Sc3Pt7Si4 (P-1, triclinic), neutral point defect Sc_{Pt} (next to 2 Si), periodic cell with 28 atoms
functional: DFT-PBEsol
density of states within about 0.4 eV of the Fermi level: 0.490 states/eV per atom